DFT results

Task: estimate the GGA-PBEsol result for the perovskite compound LaScO3 ((110) film at +2% biaxial strain, space group Pnma, pseudocubic axes a ≤ b) (remark: the same calculation in r2SCAN+rVV10 missed its lab check; r2SCAN+rVV10 missed a lab check of how strain shifts anatase's soft mode).
Answer: ω_soft (E ∥ a) 152 1/cm, soft-mode frequency along the b axis 152 1/cm, c-axis soft-mode frequency 130 1/cm, soft-mode fraction of the ionic dielectric constant along a 0.31, soft-mode share of the b-axis lattice permittivity 0.31 and Δε_soft/ε_ion along c 0.60

Q: What does GGA-PBEsol give for the Ruddlesden-Popper phase Sr3Ti2O7 with 1 Zr substituted for Ti in a cell of 2 formula units (stress-free, space group C2, the ideal Ruddlesden-Popper cell's axes a ≤ b) (remark: the same calculation in r2SCAN+rVV10 missed its lab check; the cell is polar, so this may be a frozen ferroelectric's response; its symmetry isn't settled)?
A: The ω_soft (E ∥ a) is -3 1/cm, the soft-mode frequency along the b axis is -3 1/cm, the c-axis soft-mode frequency is 193 1/cm, the soft-mode fraction of the ionic dielectric constant along a is 0.74, the soft-mode share of the b-axis lattice permittivity is 0.80 and the Δε_soft/ε_ion along c is 0.22.

Q: What does GGA-PBEsol give for La-doped rutile TiO2 with 2 La replacing Ti and 1 O vacancy per 8 formula units (lowest arrangement found, (110) film at +2% biaxial strain, space group P1, the ideal rutile cell's axes a ≤ b) (remark: the same calculation in r2SCAN+rVV10 missed its lab check; the rutile cell is partly reconstructed; for one orientation of the dopants; r2SCAN+rVV10 missed a lab check of how strain shifts anatase's soft mode; undoped rutile TiO2 comes out much too soft)?
A: The ω_soft (E ∥ a) is 205 1/cm, the soft-mode frequency along the b axis is 148 1/cm, the c-axis soft-mode frequency is 200 1/cm, the soft-mode fraction of the ionic dielectric constant along a is 0.10, the soft-mode share of the b-axis lattice permittivity is 0.11 and the Δε_soft/ε_ion along c is 0.12.

Q: What does r2SCAN+rVV10 give for rutile-phase TiO2 containing 1 Be and 2 Sb in place of Ti atoms per 8 formula units (lowest arrangement found, stress-free, space group P1, the ideal rutile cell's axes a ≤ b) (remark: this method missed its lab check; the rutile cell is partly reconstructed; the cell is polar, so this may be a frozen ferroelectric's response; undoped rutile TiO2 comes out much too soft)?
A: The ω_soft (E ∥ a) is 101 1/cm, the soft-mode frequency along the b axis is 101 1/cm, the c-axis soft-mode frequency is 151 1/cm, the soft-mode fraction of the ionic dielectric constant along a is 0.21, the soft-mode share of the b-axis lattice permittivity is 0.10 and the Δε_soft/ε_ion along c is 0.21.

Task: estimate the GGA-PBEsol result for an anatase cell of 8 TiO2 units with 1 In and 1 Sb occupying Ti positions (lowest arrangement found, stress-free, space group P1, the ideal anatase cell's axes a ≤ b) (remark: the same calculation in r2SCAN+rVV10 missed its lab check; the cell is polar, so this may be a frozen ferroelectric's response).
Answer: ω_soft (E ∥ a) 122 1/cm, soft-mode frequency along the b axis 46 1/cm, c-axis soft-mode frequency 333 1/cm, soft-mode fraction of the ionic dielectric constant along a 0.19, soft-mode share of the b-axis lattice permittivity 0.38 and Δε_soft/ε_ion along c 0.16

Task: estimate the GGA-PBEsol result for rock-salt MgO with 4 Be for Mg in 16 formula units (lowest arrangement found, stress-free, space group Pmn21, pseudocubic axes a ≤ b ≤ c) (remark: the same calculation in r2SCAN+rVV10 missed its lab check).
Answer: ω_soft (E ∥ a) 340 1/cm, soft-mode frequency along the b axis 340 1/cm, c-axis soft-mode frequency 319 1/cm, soft-mode fraction of the ionic dielectric constant along a 0.11, soft-mode share of the b-axis lattice permittivity 0.11 and Δε_soft/ε_ion along c 0.16

Task: estimate the LDA result for rutile TiO2 ((111) film at 0% biaxial strain, space group P42/mnm, the ideal rutile cell's axes a ≤ b) (remark: the same calculation in r2SCAN+rVV10 missed its lab check; r2SCAN+rVV10 missed a lab check of how strain shifts anatase's soft mode; undoped rutile TiO2 comes out much too soft).
Answer: ω_soft (E ∥ a) 129 1/cm, soft-mode frequency along the b axis 129 1/cm, c-axis soft-mode frequency 123 1/cm, soft-mode fraction of the ionic dielectric constant along a 0.49, soft-mode share of the b-axis lattice permittivity 0.49 and Δε_soft/ε_ion along c 1

Q: What does GGA-PBEsol give for perovskite-type SrTiO3 incorporating 1 Ga on the Ti sublattice and 1 H in the interstices per 8 formula units (lowest arrangement found, stress-free, space group P1, pseudocubic axes a ≤ b ≤ c) (remark: the same calculation in r2SCAN+rVV10 missed its lab check; functionals disagree on whether it's polar; the cell is polar, so this may be a frozen ferroelectric's response; omits the quantum motion that keeps real SrTiO3 non-polar)?
A: The ω_soft (E ∥ a) is 110 1/cm, the soft-mode frequency along the b axis is 120 1/cm, the c-axis soft-mode frequency is 65 1/cm, the soft-mode fraction of the ionic dielectric constant along a is 0.14, the soft-mode share of the b-axis lattice permittivity is 0.17 and the Δε_soft/ε_ion along c is 0.43.

Task: estimate the GGA-PBEsol result for rutile-type TiO2 with 1 Er on the Ti sublattice and 1 F on the O sublattice per 8-formula-unit cell (lowest arrangement found, stress-free, space group Cm, the ideal rutile cell's axes a ≤ b) (remark: the same calculation in r2SCAN+rVV10 missed its lab check; undoped rutile TiO2 comes out much too soft).
Answer: ω_soft (E ∥ a) 172 1/cm, soft-mode frequency along the b axis 172 1/cm, c-axis soft-mode frequency 124 1/cm, soft-mode fraction of the ionic dielectric constant along a 0.59, soft-mode share of the b-axis lattice permittivity 0.59 and Δε_soft/ε_ion along c 0.18

Task: estimate the r2SCAN+rVV10 result for aluminum- and chlorine-doped TiO2 anatase (2 Al in place of titanium and 2 Cl in place of oxygen in 8 formula units) (lowest arrangement found, stress-free, space group P-1, the ideal anatase cell's axes a ≤ b) (remark: this method missed its lab check).
Answer: ω_soft (E ∥ a) 288 1/cm, soft-mode frequency along the b axis 190 1/cm, c-axis soft-mode frequency 175 1/cm, soft-mode fraction of the ionic dielectric constant along a 0.40, soft-mode share of the b-axis lattice permittivity 0.12 and Δε_soft/ε_ion along c 0.21

Q: What does LDA give for rutile TiO2 with 1 Te for Ti in 8 formula units (stress-free, space group C2/m, the ideal rutile cell's axes a ≤ b) (remark: the same calculation in r2SCAN+rVV10 missed its lab check; functionals disagree on whether it's polar; undoped rutile TiO2 comes out much too soft)?
A: The ω_soft (E ∥ a) is 83 1/cm, the soft-mode frequency along the b axis is 83 1/cm and the c-axis soft-mode frequency is 83 1/cm.

Q: What does LDA give for rutile TiO2 with 2 Ge for Ti in 8 formula units (one quasi-random cell, stress-free, space group Imm2, the ideal rutile cell's axes a ≤ b) (remark: the same calculation in r2SCAN+rVV10 missed its lab check; functionals disagree on whether it's polar; undoped rutile TiO2 comes out much too soft)?
A: The ω_soft (E ∥ a) is 22 1/cm, the soft-mode frequency along the b axis is 22 1/cm, the c-axis soft-mode frequency is 252 1/cm, the soft-mode fraction of the ionic dielectric constant along a is 0.15, the soft-mode share of the b-axis lattice permittivity is 0.15 and the Δε_soft/ε_ion along c is 0.93.